Calculations on a surface Hf atom (bonded to 7 O; 1.6 Å below the adsorbate-free surface's top heavy atom) beside intact adsorbed NMe3 on hydroxylated monoclinic HfO2(-111), with 2.3 terminal OH and 2.3 bridging OH per nm² (coverage 0.76 per nm²) with HSE06 ΔSCF on r2SCAN+rVV10 geometries (remark: its lab check passed, but had no case like this; less sure for a transition metal in a compound) yield a Hf 4f7/2 CLS relative to the substrate component of 0.32 eV.